Computed values

| Crystal | Symmetry | System | Theory | Remark | Result |
|---|---|---|---|---|---|
| tetragonal Hf2Nb2CN3 | No. 123 | neutral vacant hafnium site (next to 2 C and 4 N), 32-atom simulation cell, with respect to the elemental phases | HSE06 | doubtful: it includes the strain energy of another functional's geometry | energy of formation 3.15 eV |
| monoclinic AlGa3Ti2O10 | No. 8 | - | r²SCAN | doubtful | mh* (harmonic average over directions) 1.615 m₀ |
| orthorhombic CuAlSTe | No. 40 | - | HSE06 | - | volume 23.0 Å³/atom |
| triclinic Fe4PdNi7 | No. 2 | neutral antisite nickel on the iron sublattice (next to 3 Fe, 8 Ni and 1 Pd), 24-atom simulation cell, with respect to the elemental phases | r2SCAN+rVV10 | doubtful: it includes the strain energy of another functional's geometry | energy of formation -0.03 eV |
| B2 iron monosilicide | - | antimony substitutional on silicon, 1 out of 16 | LDA | doubtful: it includes the strain energy of another functional's geometry | substitution energy 4.09 eV |
| tetragonal Ag2CuSbSe4 | No. 121 | (100) surface, film thickness 14.3 Å | HSE06 | - | average DOS within approximately ±0.2 eV of the Fermi level 0.323 states/eV per atom |
| trigonal TaNb2MoC2 | No. 156 | boron substitutional on carbon (next to 6 Nb), 1 out of 8 | PBEsol | - | average DOS within approximately ±0.4 eV of the Fermi level 0.395 states/eV per atom |
| tetragonal VPd2Ag | No. 123 | - | PBEsol | - | theoretical bandgap 0.00 eV |
| rhombohedral CsLi2BiBr6 | No. 148 | germanium substitutional on bismuth, 1 out of 4 | ωB97X | - | theoretical HOMO-LUMO gap 5.077 eV; M_tot per cell 1 μB; maximum local spin moment 0.226 μB |
| cubic Ti4H3F5 | No. 215 | - | LDA | - | average DOS within approximately ±0.4 eV of the Fermi level 0.630 states/eV per atom |
| tetragonal MnAl3 | No. 139 | gallium substitutional on aluminum (site 1 of 2), 1 out of 27 | PBEsol | doubtful: the average over energy may be far from the value at the Fermi level itself, and can even change the other way | average DOS within approximately ±0.4 eV of the Fermi level 0.420 states/eV per atom; spin polarization near the Fermi level -4.37 % |
| tetragonal Ti2RhCo5 | No. 139 | manganese substitutional on cobalt (next to 8 Co and 4 Ti), 1 out of 20 | PBEsol | - | a 5.090 angstrom; length of lattice vector c 7.136 angstrom; avg. dopant–NN distance (12 neighbors) 2.561 angstrom; volume change per atom 0.603 % |
| tetragonal La2Cd2PSbO2 | No. 99 | neutral vacant lanthanum site (site 1 of 2), 32-atom simulation cell, with respect to the elemental phases | HSE06 | doubtful: it includes the strain energy of another functional's geometry | energy of formation 7.46 eV |
| Mn3Cu3Se8 | R-3m | neutral Cu vacancy (4-fold site), 28-atom cell, from the pure elements | r2SCAN+rVV10 | doubtful: it includes the strain energy of another functional's geometry | energy of formation 0.79 eV |
| Ac2CoSnO6 | C2/m | - | PBEsol | not the ground state | theoretical HOMO-LUMO gap 0.051 eV |
| monoclinic CuCdGaS3 | No. 8 | (010) surface, film thickness 5.7 Å | r²SCAN | - | surface formation energy 0.50 J m-2 |